Calculated properties

When a gold interstitial in zinc-blende BP is calculated with HSE06, the shortest Au–B bond length, q = +1 is 2.00 Å, the shortest Au–B bond length, q = 0 is 2.02 Å and the shortest Au–B bond length, q = -1 is 1.95 Å.
We ran rev-vdW-DF2 on the band of the symmetric N-C stretch of CH3 bonded to N (2 modes per cell) at the reacting site after the step O-SiMe3* + ZrCp(NMe2)3 → O-Zr(C5H5)(NMe2)2* + SiMe3(NMe2) (earlier: SiMe3(NMe2) binds at O-H and loses NMe2 as HNMe2) on hydroxylated (101) face of α-cristobalite SiO₂ with 4.9 OH nm⁻² present as single silanols (in-plane cell area of 1.6 nm²) (remark: the product may have lower forms) and found that its d_avg of the bonds involved in the stretching mode is 1.461 Å.
We ran r2SCAN+rVV10 on a single Os adatom on 1L-MoSe₂ (remark: the adatom is metastable, as it's lower once it enters or rearranges the surface) and found that its adatom–Se bond length (shortest) at the most stable site is 2.33 Å, its had at the global-minimum site (zero at the clean surface's outermost atom) is 1.11 Å, its atoms-in-molecules (AIM) charge at the lowest-energy site is 0.13 e and its adatom spin moment magnitude (Hirshfeld) at the preferred adsorption site is 1.18 μ_B.
We ran r2SCAN on an O atom (bonded to 1 In and 2 Ga; 2.82 Å from the defect) at interstitial H (charge -1; as a hydroxyl; nearest metals Ga at 2.4 Å, Zn at 2.6 Å, In at 2.8 Å, Ga at 3.0 Å and Ga at 3.1 Å) in amorphous multicomponent oxide with In, Ga and Zn cations in a mole ratio of 2:3:1 (remark: such values missed their lab check; a learned potential made the glass; metals trap two of the electrons, and in HSE06 such forms are almost never as stable as charge +1; includes a lasting rearrangement of the glass) and found that its ¹⁷O quadrupole coupling C_Q (eQV_zz/h) is 3.61 MHz and its quadrupolar asymmetry parameter ηQ is 0.70.
When a Ga atom (neighbours O at 1.81, 1.86, 1.87 and 1.92 Å; nearest metal Ga at 3.04 Å; 4.73 Å from the defect) at an O vacancy holding one H (charge 0; as H on metal; the missing O was bonded to 1 Ga and 3 Zn; nearest metals Zn at 1.8 Å, Zn at 1.9 Å, Ga at 1.9 Å, Ga at 2.9 Å and Zn at 3.0 Å) in amorphous oxide of Ga and Zn in the atomic ratio 1:1 is calculated with r2SCAN (remark: not checked against measurements; a learned potential made the glass; it may ionize in a larger cell; this method's Ga and In couplings were 30 to 70% too small in two measured radicals; the isotropic part lacks core polarization; this form is never the stable one in HSE06), the ⁶⁹Ga isotropic hyperfine coupling constant is 141 MHz, the principal hyperfine parameter Aii(⁶⁹Ga), smallest by absolute value is 139 MHz, the ⁶⁹Ga hyperfine tensor eigenvalue of second-largest magnitude is 140 MHz and the principal value of A(⁶⁹Ga) with the largest magnitude is 145 MHz.
When a regular O atom near the interface of Al2O3 on cation-terminated In0.5Ga0.5As(001) (0.8 Å into the amorphous Al2O3 from interface 2, the lower cation-terminated (001) face of In0.5Ga0.5As against Al2O3, total charge +1, reaction: H in a bond of the channel → H on the interface's O) is calculated with r2SCAN + harmonic transition-state theory (remark: one path at one site in one model; the bonds that change differ from those named; the products have a lower arrangement; only H's modes are counted; no tunnelling; not checked against measurements), the ratio of reverse rate constants for H and D, kr(H)/kr(D), at 125 °C is 5.3 and the ratio of reverse rate constants for H and D, kr(H)/kr(D), at 400 °C is 2.8.
When a carbon substitutional on oxygen in rutile SnO₂ (total magnetization (μB): 1 for q = +3, 0 for q = +2) is calculated with DD-r2SCAN (remark: it has rearranged away from the named sites; the same atoms are lower as another defect; from an extrapolated curve; such values missed their lab check), the Franck–Condon shift dFC in charge state +2, from the geometry of charge state +3 is 1.96 eV.
We ran harmonic transition-state theory on RPBE//rev-vdW-DF2 on the reaction SiHCl3* → SiCl3* + H* on Si-terminated tetragonal MoSi2(112) precovered with 16.9 F per nm² (1.24 nm² cell) (remark: the layer has a lower arrangement that the search missed; the surface itself rearranges; the layer rearranges into a higher form than its reference, and a lower one may exist; may include a further rebuilding of the surface; further bonds break past the saddle) and found that its log10 of the reactive sticking coefficient at 300 °C, neglecting site blocking by the layer is -42.2.
When a carbon substitutional on oxygen adjacent to a germanium substitutional on aluminum in α-Al₂O₃ (R3̄c, rhombohedral) (charge 0, spin 1/2, about C1 symmetry, nucleus: O with 4 Al at 1.86 to 1.99 Å, 2.74 Å from the atom with the most spin, mean of 2 alike) is calculated with HSE06, the ¹⁷O isotropic hyperfine coupling constant is -26.4 MHz, the ¹⁷O anisotropic hfi parameter (A∥ − a)/2 is -6.05 MHz, the ¹⁷O NQCC is 2.33 MHz, the electric field gradient asymmetry parameter is 0.48, the local spin population from Voronoi analysis is 0.040 electrons and the integrated s spin density inside the atomic PAW sphere is 0.003 electrons.
When the reaction AlCH3(g) → AlCH3* (adsorption of a growth species) on clean (101̄0) surface of InN (A = 1.61 nm² per surface cell) is calculated with RPBE//r2SCAN+rVV10 (remark: not checked against measurements), the E_ads (negative for exothermic adsorption) is -3.54 eV.
When gaseous BH3 (name: borane) is calculated with binary-encounter-Bethe (BEB) theory on G0W0 levels//ωB97X-D3(BJ) (remark: not checked against measurements), the Maxwellian electron-impact ionization rate coefficient at Te = 2 eV is 3.4e-17 m³/s, the Maxwellian electron-impact ionization rate coefficient at Te = 3 eV is 4.2e-16 m³/s, the Maxwellian electron-impact ionization rate coefficient at Te = 5 eV is 3.6e-15 m³/s and the Maxwellian electron-impact ionization rate coefficient at Te = 10 eV is 2.2e-14 m³/s.
When the product complex of the gas-phase ligand exchange SnCl2 + In(CH3)3 → Sn(CH3)Cl + In(CH3)2Cl (singlet) is calculated with ωB97M-V//ωB97X-D3(BJ) (remark: not checked against measurements), the relative enthalpy at 298 K (vs. separated reactants) is -131.6 kJ/mol.
When Zr migration by the vacancy mechanism in RuAl (Pm-3m) (starting from Zr on Ru's site and a vacancy of Ru, whose lowest pair has Zr moved to Al's site) is calculated with RPBE on r2SCAN geometries (remark: the same calculation in r2SCAN missed its lab check; an upper bound), the Ea for diffusion at constant cv is 2.00 eV.
We ran r2SCAN on an arsenic substitutional on silicon adjacent to a chlorine substitutional on carbon in 4H-SiC (4H polytype, charge +2, Cs symmetry, atom: the defect's Cl, with 3 Si and 1 As as neighbours) and found that its maximum eigenvalue of the atom's 3×3 on-site Hessian block (all other atoms frozen) is 11.9 eV/Å², its on-site IFC (intermediate axis, other atoms fixed) is 11.7 eV/Å² and its on-site IFC (softest axis, other atoms fixed) is 10.3 eV/Å².
We ran binary-encounter-Bethe (BEB) theory on G0W0 levels//ωB97X-D3(BJ) on gaseous BMe(NMe3) (name: methyl(trimethylamine)boron) (remark: not checked against measurements) and found that its σ_ion (total, electron impact, 50 eV) is 17.5 Å², its σ_ion (total, electron impact, 70 eV) is 18.1 Å², its σ_ion (total, electron impact, 100 eV) is 17.3 Å², its σ_ion (total, electron impact, 200 eV) is 13.4 Å², its σ_ion (total, electron impact, 500 eV) is 7.71 Å² and its σ_ion (total, electron impact, 1000 eV) is 4.64 Å².
When (111)-oriented polar orthorhombic HfO₂ (space group Pca2_1) between short-circuited (0001)-oriented ruthenium electrodes (6 cation planes thick, hcp Ru strained to fit the film, abrupt single-domain model, polarization counted from cubic fluorite, with 1 O removed for each outermost cation at its top interface, at the bottom electrode) is calculated with RPBE on r2SCAN+rVV10 geometries (remark: the same calculation in r2SCAN+rVV10 missed its lab check; includes any change in the interface's bonding), the electron barrier change ΔΦn upon polarization switching (away from the electrode minus toward it) is -0.31 eV.